When the elementary step N$_{2}$H$_{4}$* → NH$_{2}$NH* + H* on F-covered Mo(110) with 7.1 preadsorbed F atoms per nm² (simulation cell of 1.12 nm² in the surface plane) is calculated with r2SCAN+rVV10//rev-vdW-DF2 (remark: the same calculation in rev-vdW-DF2 missed its lab check on clean surfaces' barriers; the layer rearranges into a higher form than its reference, and a lower one may exist; any barrier to entering the layer is left out), the energy of the transition state relative to the gas-phase reactant is -1.16 eV.
When C$_{2}$H$_{6}$* → C$_{2}$H$_{5}$* + H* on Ru(10$\bar{1}$1) is calculated with RPBE//rev-vdW-DF2, the energy of the transition state relative to the gas-phase reactant is 0.94 eV.
We ran r2SCAN+rVV10//rev-vdW-DF2 on the reaction AlH2(Me-amd)* → AlH2* + Me-amd* on Ir(111) (Me-amd: N,N'-dimethylacetamidinate) (remark: the same calculation in rev-vdW-DF2 missed its lab check) and found that its energy of the transition state relative to the gas-phase reactant is -4.13 eV.
When the reaction Rh(C2H4)2(Cp)* → Rh(C2H4)(Cp)* + C2H4* on Rh(111) is calculated with RPBE//rev-vdW-DF2 (remark: a lower path, on which other bonds change too, may exist), the energy of the transition state relative to the gas-phase reactant is 1.76 eV.
When the reaction Cu(acac)2* → Cu(CH3C(O)CHC(CH2)O)(acac)* + H* on Al-terminated θ-CuAl2(001) precovered with 1.1 acac per nm² (1.83 nm² cell, acac: acetylacetonate) is calculated with rev-vdW-DF2 (remark: this method missed its lab check on clean surfaces' barriers), the energy of the transition state relative to the gas-phase reactant is -3.93 eV.